Within LDA, BiIn5S2Te7 in Cm (on the lattice of BiSb5S2Te7) (remark: doubtful: the gap is so narrow that the bands may be crossed or inverted) is found to have a calculated smallest direct gap of 0.272 eV.

MnPdP in P4/nmm was studied in PBEsol, where its density equals 8.053 g/cm³, its mean distance to the nearest neighbour equals 2.241 Å, its lattice constant a equals 3.629 Å, its lattice constant c equals 6.023 Å and its mean distance from the Pd site to its 8 nearest neighbours equals 2.511 Å.

Within r2SCAN, As3N5 in C2/c (under 20 GPa) is found to have a hole mass (harmonic mean over directions) of 0.975 m_e.

Within PBEsol, Cs4Cu4Tl4BiSb3 in R3m is found to have a volume of 32.4 Å³/atom.